Calculated properties

| formula | symmetry | method | formation energy from the elements [eV/atom] |
|---|---|---|---|
| tetragonal MoIrNiZn | I-4m2 | DFT (r2SCAN) | -0.13 |
| triclinic MgZn2In2Se6 | P1 | DFT (r2SCAN) | -0.88 |